[HSE06-D3(BJ)//r2SCAN+rVV10 with a ωB97M-V cluster correction] a-SiO2 with a surface fluorine concentration of 4.1 at./nm², etch step (*O)2SiF2 + HF(g) → (*O)SiF3 + *OH (HF breaking the Si-O back bond; once the site has reacted with 1 HF), at the Si that starts bonded to F at 1.56, F at 1.57, O at 1.60 and O at 1.60 Å, whose 1.60 Å bond breaks, 1.45 nm² cell (remark: not checked against measurements; one patch of a glass that a learned potential made; one site of one small amorphous model; the surface is metastable, as it has a lower form): E_ads of the reactant (negative if bound) = -0.34 eV, product energy relative to the separated reactants = -0.38 eV
[HSE06 ΔSCF on r2SCAN+rVV10 geometries] amorphous HfO2 with 6.7 F per nm², surface Hf atom (bonded to 3 O and 3 F, and to P of the adsorbate; 2.7 Å below the adsorbate-free surface's top heavy atom) beside intact adsorbed PH3, coverage 0.84 per nm² (remark: its lab check passed, but had no case like this; one small patch, and a learned potential made the glass; the surface is metastable, as it has a lower form; its calibration, in a metal, may not carry over; a bond of the surface opens; less sure for a transition metal in a compound): binding energy E_b of the hafnium 4f7/2 level with respect to the vacuum level of the surface without adsorbates (calibrated to one measured line) = 22.49 eV